Simulation summary

compound, space group, method, result
Ba2RhCu, P6_3/mmc, r²SCAN+rVV10, reflectance at 450 nm 46 %; reflectance at 550 nm 45 %; reflectance at 633 nm 40 %; reflectance at 650 nm 41 %
RbAgFe2Br8, P-3, r²SCAN+U+rVV10 shifted to the HSE06 gap, refractive index extrapolated to infinite wavelength 2.03; clamped-ion dielectric permittivity ε(∞) 4.13; real refractive index (589 nm) 2.27; long-wavelength birefringence 0.027; birefringence at a wavelength of 589 nm 0.085; direct absorption onset at α = 1 μm⁻¹ 2.45 eV